Simulation summary

* Ag9BiInSn (Amm2, No. 38): PBEsol energy of formation 0.0 eV per atom